Simulation summary

| crystal | symmetry | system | method | remark | result |
|---|---|---|---|---|---|
| BaIn5Rh2 | - | (010) slab, approximately 8 Å thick, indexed in the ordered unit cell, with Zn on the outermost In sites | r²SCAN | - | calculated energy gap 0.0 eV |
| chalcopyrite AgInSe2 | I-42d | - | LDA | - | Voigt–Reuss–Hill shear modulus 13.81 GPa; Hill-averaged Young's modulus 38.64 GPa; elastic stiffness coefficient c11 74.59 GPa; elastic stiffness coefficient c12 60.03 GPa; elastic stiffness coefficient c13 57.75 GPa; elastic stiffness coefficient c33 72.99 GPa |
| PtSi2Zr(001) slab | No. 63 | slab thickness = 5.9 Å | PBEsol | - | surface energy per unit area 1.8 J/m^2 |
| B20 GeRu | No. 198 | - | MACE-MPA-0 (machine-learned potential) | - | mean atomic volume 15 Å³/atom |
| Y6Ag4AlGa | C2/m | - | r²SCAN | - | incompressibility 71 GPa |
| CaO3Sr2 | No. 70 | point defect Na_Ca, 1/4 substitution | r²SCAN | - | cell length a 7.159 angstrom; b 10.12 angstrom; c lattice constant 21.49 angstrom; doped-site bond distance d_avg, averaged over the 6 nearest neighbours 2.589 angstrom; volume change per atom 0.522 % |
| CuInY(10-10) slab | No. 189 | slab thickness = 19.3 Å | HISS | doubtful | electronic density of states near the Fermi level (within about 0.2 eV) 0.459 states/eV per atom |
| Hf6RuAl2 | P-62m | neutral Al vacancy, 27-atom cell, from the pure elements | vdW-DF3-opt2 | doubtful: it includes the strain energy of another functional's geometry | energy of formation 3.0 eV |
| GeSiW | No. 38 | - | LAK | doubtful: it includes the strain energy of another functional's geometry | energy of mixing ΔE_mix (reference states: WSi2 and WGe2, both in space group Cmcm) 33.12 meV atom⁻¹ |
| PSSc4Se2 | No. 10 | neutral point defect Se_S, periodic cell with 32 atoms | r²SCAN | - | electronic density of states near the Fermi level (within about 0.4 eV) 0.452 states/eV per atom |
| AgMgSr | No. 129 | - | PBEsol | without LO-TO splitting | ω_max(Γ) 230 cm^-1 |
| Al3As5BGa(11-20) slab | No. 160 | slab thickness = 5.8 Å | r²SCAN+D4 | - | EA 4.7 eV |